First-principles data

- Al2 N5 Sc2 Y1 in C2/m, #12: r²SCAN shortest distance from Sc to its first shell of neighbours 2.178 Å, longest distance from Sc to its first shell of neighbours 2.324 Å
- Al3 In2 N7 Sc2 in Cm, #8: r²SCAN shortest distance from Sc to its first shell of neighbours 2.146 Å, longest distance from Sc to its first shell of neighbours 2.316 Å
- Sb1 Sc1 Se3 in P21/m, #11: HSE06+D3 shortest distance from Sc to its first shell of neighbours 2.698 Å, longest distance from Sc to its first shell of neighbours 2.813 Å
- Ge3 Ni6 Sc4 Sn1 in Pm, #6: r²SCAN shortest distance from Sc to its first shell of neighbours 2.477 Å, longest distance from Sc to its first shell of neighbours 3.126 Å
- Al1 N4 Sc2 Y1 in C2/m, #12: r²SCAN shortest distance from Sc to its first shell of neighbours 2.178 Å, longest distance from Sc to its first shell of neighbours 2.382 Å
- Y6ScInN8 in P2/m: r²SCAN shortest distance from Sc to its first shell of neighbours 2.336 Å, longest distance from Sc to its first shell of neighbours 2.351 Å
- Hf1 Lu3 N4 Sc1 in Cm, #8: r²SCAN shortest distance from Sc to its first shell of neighbours 2.181 Å, longest distance from Sc to its first shell of neighbours 2.430 Å
- O1 Sc4 Zr1 in C2/c, #15: r²SCAN shortest distance from Sc to its first shell of neighbours 2.226 Å, longest distance from Sc to its first shell of neighbours 2.270 Å